Calculated properties

Li4FeNbPo2O12 [P1]
functional: DFT-r2SCAN
EFG tensor eigenvalue Vzz for Fe: 2.36 ×10²¹ V/m²
Fe-site field-gradient asymmetry parameter: 0.38
EFG tensor eigenvalue Vzz for Nb: -2.38 ×10²¹ V/m²
Nb-site field-gradient asymmetry parameter: 0.58
unsigned quadrupole coupling constant (QCC) of Nb: 18.4 MHz
highest nuclear quadrupole resonance frequency of niobium: 2.98 MHz